First-principles data

r2SCAN predicts that an orthorhombic Cu2SiSe3(100) slab (Imm2, orthorhombic) (11.7 Å thick film) has an EA of 4.73 eV.
PET-OMAD-S (machine-learned potential) predicts that a rhombohedral Y4PdAg2Ga(10-10) slab (R-3m, rhombohedral) (5.8 Å thick film) has a surface energy γ of 1.11 J/m2.
GAM gives the (10-10) surface of Zr6RuIn (R-3) (4.7 Å film) (remark: doubtful: it includes the strain energy of another functional's geometry) a surface energy γ of 1.76 J/m2.
HSE06 gives a Cl-on-S substitution (2-fold site) in triclinic KAsS3 (P1, triclinic) (1 out of 18) a substitutional energy of 0.18 eV.